Simulation summary

Task: estimate the DFT (PBE) result for orthorhombic Sr2Ca2SiGe (100) (space group No. 31) (7.4-Å-thick slab) (remark: doubtful: it includes the strain energy of another functional's geometry).
Answer: γ_surf 0.76 J/m^2

Task: estimate the DFT (PBE) result for tetragonal Cs2AgF4 (001) (space group No. 139) (7.4-Å-thick slab).
Answer: mean density of states in a window of roughly ±0.2 eV centred on EF 0.459 states/eV per atom

Q: What does DFT-LDA give for a neutral missing I atom in rhombohedral Ca2NI (space group No. 166) (28 atoms/cell) (remark: doubtful)?
A: The total spin magnetic moment of the cell is 0.000 Bohr magnetons and the highest spin magnetic moment among all atomic sites is 0.000 Bohr magnetons.

Task: estimate the DFT (r2SCAN) result for orthorhombic IrAgSi2 (100) (space group No. 31) (7.1-Å-thick slab).
Answer: γ_surf 0.78 J/m^2

Task: estimate the DFT (PBEsol) result for layered LiCoO2 (11-20) (space group No. 166) (4.3-Å-thick slab).
Answer: WF 4.45 eV
Experiment gives LiCoO2 (R-3m) a work function of 4.36 eV (p-type).

Task: estimate the SevenNet-l3i5+D3(BJ) (machine-learned potential) result for Ga substituting for Al in InAlBi2 (space group P-4m2) (1 in 8).
Answer: ΔE_sub -0.16 eV

Q: What does HSE06@PBE give for trigonal GaAl2Sb3 (11-20) (space group No. 156) (8.8-Å-thick slab)?
A: The calculated VBM–CBM gap is 1.28 eV.

Q: What does DFT (PBEsol) give for tetragonal MgHg2 (100) (space group No. 139) (7.8-Å-thick slab)?
A: The WF is 4.07 eV.

Task: estimate the PET-MAD-S 1.6 (machine-learned potential) result for In3AlGaP3As2 (space group Cm).
Answer: ΔEf -0.45 eV/atom

Q: What does EAM (force field) give for AgCuAl3 (space group P3m1)?
A: The mean atomic volume is 17.2 Å^3/atom.

Task: estimate the DFT (r2SCAN) result for fcc Zr.
Answer: mean density of states in a window of roughly ±0.2 eV centred on EF 1.410 states/eV per atom and avg. Fermi velocity vF 4.993 10⁵ m/s

Q: What does GFN1-xTB (tight binding) give for cubic SiGe7 (space group No. 215)?
A: The G_Hill is 34.87 GPa, the modulus of elasticity (Hill average) is 89.85 GPa, the enthalpy of mixing ΔH_mix with respect to pure Fd-3m silicon and Fd-3m germanium is -19.02 meV per atom, the νH is 0.288, the estimated Vickers hardness (empirical correlation) is 5.266 GPa and the vL (polycrystal) is 5.027 km s⁻¹.